| Formula | Case | Functional | Remark | Result |
|---|---|---|---|---|
| reaction H2* + O* → OH* + H* on Si-terminated hexagonal MoSi2(10-11) | - | rev-vdW-DF2 | this method missed its lab check | activation barrier from reactants adsorbed at infinite separation 0.74 eV |
| Si(100)-(2×1):H with one H bonded to each Si of every dimer | band of the skeletal bend at N bonded to two C and Hf (mixed with the skeletal bend at Hf bonded to three N and Si; the higher in wavenumber of 2 such; 2 modes per cell) at the reacting site after the step Si-H* + Hf(NEtMe)4 → Si-Hf(NEtMe)3* + HNEtMe, simulation cell of 1.2 nm² | PBEsol | not checked against measurements; the product may have lower forms; rough, from few k-points | per-cell infrared absorption intensity summed over x and y in the surface plane 20 km/mol |
| Mo_3 supported on α-cristobalite SiO2(101) at a surface NH2 coverage of 4.9 nm⁻² | lowest-energy flat-lying configuration | r2SCAN+rVV10 | may include a change of the surface itself; the surface is metastable, as it has a lower form | shortest intracluster Mo–Mo distance 2.20 Å; nearest-neighbour distance to surface N 2.39 Å; sum of the Bader charges of the cluster atoms 0.11 e; μ_spin(cluster), Hirshfeld 1.6 μB; cluster–support adhesion energy, E_adh (gas-phase cluster fixed in the adsorbed geometry as reference, positive for binding) 2.18 eV |
| dissociation of adsorbed AlFI3 into adsorbed AlI3 and an adsorbed F atom on Al-terminated γ-TiAl(110) | - | harmonic transition-state theory on RPBE//rev-vdW-DF2 | the path may rise further; only an estimate, as no saddle converged; a reactant or product has no intact minimum; further bonds break past the saddle | 200 °C forward rate constant, log10(k/s⁻¹) 1.7; 300 °C forward rate constant, log10(k/s⁻¹) 3.6; 400 °C forward rate constant, log10(k/s⁻¹) 5.0 |